First-principles data

Q: What does RPBE//r²SCAN+rVV10 give for the reaction O-SbCl2* + H2O → O-SbCl(OH)* + HCl (co-reactant's ligand exchange; following O-H* + SbCl3 → O-SbCl2* + HCl; the grafted Sb is bonded to one O of the surface) on low-cristobalite SiO2(101) with 4.9 single silanol groups per square nanometre (1.63 nm² supercell) (remark: not checked against measurements)?
A: The adsorption energy before reaction (negative if bound) is -0.38 eV, the reaction energy (from the separated reactants to the separated products) is 0.45 eV, the reaction energy (from the separated reactants to the separated products, at the best site found) is 0.33 eV, the reaction energy (from the separated reactants to the adsorbed products, before desorption) is 0.29 eV and the desorption energy of the gaseous product is 0.15 eV.